formula  symmetry  functional  E$_{f}$ [eV/atom]
CaRh2Si2  I4/mmm  r2SCAN  -1.05
GdKPo$_{2}$  R-3m, rhombohedral  r2SCAN+rVV10  -1.36